{"compound": "CaBi2ZrO6 (calcium bismuth zirconium oxide)", "space_group": "R3, no. 146", "system": "under 8 GPa pressure", "method": "RS-DDH", "calculated direct band gap [eV]": 4.587, "median photon energy of the optical transitions [eV]": 7.903}
{"compound": "Ga3PBiSb", "space_group": "P3m1, no. 156", "method": "PET-OMat-S (machine-learned potential)", "frequency of the lowest Γ-point optical mode (negative values denote imaginary frequencies) [cm-1]": 32.53}
{"compound": "MoCo3Si4 (molybdenum cobalt silicide)", "space_group": "R3, no. 146", "system": "(0001) biaxial strain, ε = +0.5%", "method": "DFT (r2SCAN)", "electronic density of states near the Fermi level (within about 0.2 eV) [states/eV per atom]": 0.700, "ΔE vs. the undeformed cell [meV/atom]": 0.666, "mean in-plane stress σ∥ (positive = tensile) [GPa]": 1.674}
{"compound": "Fe3CoPd2Ni6", "space_group": "P4mm", "method": "hybrid DFT (HSE06)", "magnetic moment per atom [Bohr magnetons per atom]": 1.46}
{"compound": "SnPdTe3Se", "space_group": "P3m1, no. 156", "system": "(0001) biaxial strain, ε = +0.75%", "method": "DFT (PBEsol)", "volume per atom [A^3/atom]": 25.6}
{"compound": "ordered W0.75Mo0.25O3", "space_group": "I4mm, no. 107", "system": "uniaxial [100] strain of -1.2%", "method": "hybrid DFT (HSE06)", "calculated direct band gap [eV]": 1.479, "median photon energy of the optical transitions [eV]": 6.633, "ΔE vs. the undeformed cell [meV/atom]": 3.363, "uniaxial stress (tension positive) [GPa]": -6.208}
{"compound": "CaPdSnGe (calcium palladium tin germanide)", "space_group": "R3m, no. 160", "method": "PET-MAD-S 1.6 (machine-learned potential)", "Hill-averaged shear modulus GH [GPa]": 12.11, "E_Hill [GPa]": 34.10, "elastic modulus C11 [GPa]": 92.22, "elastic modulus C12 [GPa]": 66.35, "elastic modulus C13 [GPa]": 48.48, "elastic modulus C33 [GPa]": 63.83}
{"compound": "InGaAl8As4P6", "space_group": "Pm, no. 6", "method": "hybrid DFT (HSE06)", "calculated direct band gap [eV]": 2.075}
{"compound": "MgPd3 intermetallic", "space_group": "Pmmn, no. 59", "system": "under 6 GPa pressure", "method": "vdW-DF3-opt1", "electronic density of states near the Fermi level (within about 0.2 eV) [states/eV per atom]": 0.729}
{"compound": "Lu2CCl2", "space_group": "R-3m, no. 166", "system": "uniaxial [1-100] strain of -1%", "method": "r2SCAN+D3(BJ)", "volume per atom [A^3/atom]": 20.0}
{"compound": "LiCd2InSe4 (lithium cadmium indium selenide)", "space_group": "I-42m, no. 121", "method": "vdW-DF", "effective mass of electrons [m_0]": 0.15}
{"compound": "C10H9N3", "space_group": "P-1", "system": "at 0.5 GPa", "method": "r2SCAN+D3(BJ)", "calculated E_gap [eV]": 2.71}